CuMg2As2O8 (P-1), neutral V_O (site 4 of 4), 26-atom cell by DD-r2SCANH -> calculated highest occupied to lowest unoccupied eigenvalue gap 4.978 eV, total spin moment ms of the cell 2 Bohr magnetons, maximum local spin moment 0.807 Bohr magnetons